Calculated properties

crystal; symmetry; system; functional; remark; result
MnTiSe4; #12; two-dimensional structure, 2L; PBEsol+DMFT; -; calculated bandgap energy 0.00 eV
Ga3InTe4; #186; -; rVV10; doubtful: the average over energy may be far from the value at the Fermi level itself, and can even change the other way; near-Fermi-level density of states (DOS, window half-width ≈ 0.4 eV) 0.053 states/eV per atom
Co2SrGeP(100) slab; #107; d_slab = 7.5 Å; r²SCAN+rVV10; -; near-Fermi-level density of states (DOS, window half-width ≈ 0.2 eV) 0.644 states/eV per atom
sphalerite-type CdSe; -; Bi at the Cd position, substitution level 1/16; DFT-PBEsol; -; substitutional energy 1.97 eV
BiSrCsBr6(11-20) slab; #149; d_slab = 7.6 Å; HISS; -; E_vac − E_VBM 7.23 eV
AgCoLa2; #11; -; DFT-r2SCAN; -; near-Fermi-level density of states (DOS, window half-width ≈ 0.2 eV) 0.685 states/eV per atom
Au6Pd5Cr(001) slab; #71; d_slab = 17.9 Å; optPBE-vdW; not the ground state; work function 5.40 eV
WCrN2; #8; In at the Cr position, substitution level 1/8; DFT-HSE06; -; "near-Fermi-level density of states (DOS, window half-width ≈ 0.4 eV) 0.100 states/eV per atom; spin polarization ratio near the Fermi energy 2.81 %; M_tot per cell 4.099 μ_B; largest atomic spin magnetic moment 3.054 μ_B"
Ni2PtMo(100) slab; #119; d_slab = 3.6 Å; BEEF-vdW; -; work function 5.25 eV
GaNiCo2Y4; #25; -; HSEsol; doubtful: it includes the strain energy of another functional's geometry; E_mix (ref. Y4Co3Ga and Y4Ni3Ga, both Pmm2) 122.8 meV/atom
NiTeO2; #166; C at the O position, substitution level 1/16; DFT-r2SCAN; doubtful; substitutional energy 4.90 eV
LiO(001) slab; #62; d_slab = 15.4 Å; rVV10; -; E_vac − E_VBM 4.02 eV
K2PbSSe; P21/m; -; PET-OMat-S (machine-learned potential); -; "arithmetic mean of the Voigt and Reuss shear moduli 5.30 GPa; isotropic Young's modulus in the Voigt–Reuss–Hill (VRH) scheme 13.89 GPa; νH 0.312; polycrystalline longitudinal elastic wave velocity vl 2.360 km s⁻¹; transverse elastic wave velocity in the polycrystal 1.235 km s⁻¹; Debye temperature ΘD from the average sound velocity 122.4 K"
GaAlTiLi; #25; -; MACE-MPA-0 (machine-learned potential); -; volume 15.2 A^3/atom
ZnNiPd2; #123; neutral Pd vacancy, 32-site supercell; EV93; -; "near-Fermi-level density of states (DOS, window half-width ≈ 0.4 eV) 0.936 states/eV per atom; spin polarization ratio near the Fermi energy -45.81 %; M_tot per cell 4.695 μ_B; largest atomic spin magnetic moment 0.602 μ_B"
AlCuLu; #157; neutral antisite Al on the Lu sublattice, 27-site supercell; r²SCAN+SOC; -; near-Fermi-level density of states (DOS, window half-width ≈ 0.4 eV) 0.445 states/eV per atom